amorphous SiO₂ with 4.1 OH groups/nm², Si atom (in C3H7Cl2Si; bonded to C and 2 Cl, and to O of the surface) of the adsorbed product of the step O-H* + Si(nPr)Cl3 → O-Si(nPr)Cl2* + HCl, coverage 0.69 per nm² / r2SCAN ΔSCF on r2SCAN+rVV10 geometries (remark: not checked against measurements; one small patch, and a learned potential made the glass; the surface is metastable, as it has a lower form; the product may have lower forms) / core-level Si 2p3/2 binding-energy shift (relative to Si bonded to C and 3 Cl in gaseous Si(nPr)Cl3): -0.43 eV / initial-state part of the Si 2p3/2 shift (relative to Si bonded to C and 3 Cl in gaseous Si(nPr)Cl3): 0.04 eV / final-state (screening) part of the Si 2p3/2 shift (relative to Si bonded to C and 3 Cl in gaseous Si(nPr)Cl3): -0.47 eV